Computed values

formula  space group  system  method  remark  highest stable charge [e]  lowest stable charge [e]
4H-silicon carbide  P63mc  B–vacancy defect pair (B_C–V_Si)  HSE06 hybrid DFT  B_C–v_Si can rearrange into a lower defect; shallow levels aren't counted  3  -3